Calculated properties

isolated slab with 6 metal-atom layers built from bulk ferroelectric Pca21 HfO2 in the (001) orientation, polar axis: c, biaxial strain: +3%, adsorbates per 28 Å² cell: 1 OH⁻ (positive face) + 1 H⁺ (negative face) by LDA on r²SCAN+rVV10 geometries (remark: not checked against measurements; sensitive to the arrangement of H) -> vacuum level at the polarization's positive face minus that at its negative face 0.56 eV
trigonally bonded (sp²) a-BN, one N2 molecule, at rest in the lowest-energy site of one cell, centered 2.74 Å from the nearest atom of the pristine glass, shortest contact N–B 2.82 Å by r²SCAN+rVV10 (remark: the glass is a bond-switching model; for the intact gas, which may also react with the glass) -> harmonic wavenumber of the guest with the glass held still (highest mode) 2480 cm-1, harmonic wavenumber of the guest with the glass held still (2nd highest mode) 230 cm-1, harmonic wavenumber of the guest with the glass held still (3rd highest mode) 170 cm-1, harmonic wavenumber of the guest with the glass held still (4th highest mode) 120 cm-1, harmonic wavenumber of the guest with the glass held still (5th highest mode) 110 cm-1, harmonic wavenumber of the guest with the glass held still (6th highest mode) 60 cm-1
Ru(0001) + 1.0 F nm⁻² (terrace), etch step *RuF3 + *F → RuF4(g) (the Ru is an adatom, and takes F from the terrace), A = 1.01 nm² per surface cell by r²SCAN+rVV10 (remark: the open-shell product is less sure) -> zero-point correction to the reaction energy (to the separated products) -0.02 eV
α-cristobalite SiO2(101) with 4.9 single silanols per nm², reaction O-HfBr3* + H → O-HfBr2* + HBr (ligand's removal by a hydrogen atom; following O-H* + HfBr4 → O-HfBr3* + HBr; the grafted Hf is bonded to one O and one OH of the surface), 1.63 nm² cell by r²SCAN+rVV10 (remark: not checked against measurements) -> adsorption energy before reaction (negative if bound) -0.10 eV, reaction energy (from the separated reactants to the separated products) 0.73 eV, reaction energy (from the separated reactants to the adsorbed products, before desorption) 0.35 eV, desorption energy of the gaseous product 0.38 eV
reduced-density amorphous InGaZnO4 (ρ = 5.53 g cm⁻³), O atom (bonded to 1 In and 3 Zn; to 2 In and 2 Zn without the defect; 2.86 Å from the defect) at an O vacancy holding one H (charge -1; as H on metal; the missing O was bonded to 3 In and 1 Ga; nearest metals Ga at 2.0 Å, In at 2.2 Å, In at 2.3 Å, In at 2.7 Å and In at 3.0 Å) by DFT-r2SCAN (remark: such values missed their lab check; a learned potential made the glass; metals trap two of the electrons, and in HSE06 such forms are almost never as stable as charge +1) -> quadrupole coupling C_Q of ¹⁷O 3.38 MHz, field-gradient asymmetry η 0.29
wurtzite gallium(III) nitride, nearest-neighbor V_N–V_Ga pair, charge +1, spin 1/2, about C1 symmetry, nucleus: Ga with 4 N at 1.93 to 1.95 Å, 1.93 Å from the atom with the most spin by PBEsol on HSE06 geometries (remark: the isotropic part lacks core polarization) -> isotropic ⁶⁹Ga hyperfine coupling a -75.1 MHz, axial ⁶⁹Ga hyperfine coupling b (A∥ = a + 2b) 3.50 MHz
wurtzite beryllia, point defect Mg_Be, charge state -2, free-carrier scattering neglected, defect concentration 1 × 10²⁰ cm⁻³, directionally averaged by HSE06 (partly with r²SCAN force constants) + T-matrix and Boltzmann transport (remark: the same calculation in r2SCAN missed its lab check on dopants that give free carriers; the defect's scattering is probably a little low) -> lattice thermal conductivity at 300 K (with only the defect's force-constant change) 98.7 W/(m K)
Mn in the symmetric tilt Σ3(112)/[1-10] GB of fcc Cu, optimal segregation site, A = 0.63 nm² per solute atom by DFT-r2SCAN -> shortest Mn-Cu distance from the solute 2.54 Å, Bader charge of the Mn solute 0.73 e, Hirshfeld magnetic moment of the Mn solute 3.97 μB, Voronoi volume of the Mn solute 12.5 Å³
unsupported (-111) nanosheet comprising 5 cationic layers of m-Hf0.5Zr0.5O2 (P21/c), layered Hf/Zr ordering, 1 adsorbed HF per face, 44 Å² surface cell by r²SCAN on r²SCAN+rVV10 geometries (remark: not checked against measurements) -> surface energy (mean of both faces, relative to the crystal and free HF at 0 K) 0.46 J/m², energy relative to the bulk monoclinic (P21/c) phase and free HF at 0 K 126.6 meV per cation, energy change from the bare film (per HF taken up, negative if favorable) -2.017 eV
amorphous Ir65P35, melt-quenched, atoms at rest by LDA + Kubo-Greenwood on PBEsol geometries (remark: the same calculation in r2SCAN missed its lab check on glasses; a learned potential made the glass) -> residual resistivity 190 μΩ cm
5-atom Ir cluster on the bare RuAl(110) surface, lowest-lying isomer found, unreacted with the support by DFT-PBEsol (remark: the same calculation in r2SCAN+rVV10 missed its lab check; a larger cell may hold a lower, longer shape) -> binding energy per atom against isolated adatoms (positive if bound) 0.60 eV, energy to detach one atom as an isolated adatom 0.94 eV, energy per atom relative to the bulk metal 0.88 eV, binding energy per atom against free atoms (positive if bound) 7.49 eV, energy to split into adsorbed clusters of 3 and 2 atoms 0.86 eV
isolated neutral O–Sr atom pair, lowest state found, V(r)/(Z_1Z_2e²/4πε_0r) by scalar-relativistic r²SCAN (remark: not checked against measurements) -> screening function (1.6 Å apart) -0.00112